When the pre-reactive complex in the gas-phase oxidative addition of H2O to Ir(Me-amd)(CO)2 giving IrH(Me-amd)(OH)(CO)2 (singlet; Me-amd: N,N'-dimethylacetamidinate) is calculated with ωB97M-V//ωB97X-D3(BJ) (remark: not checked against measurements), the enthalpy relative to the separated reactants at 298 K is -23.9 kJ/mol.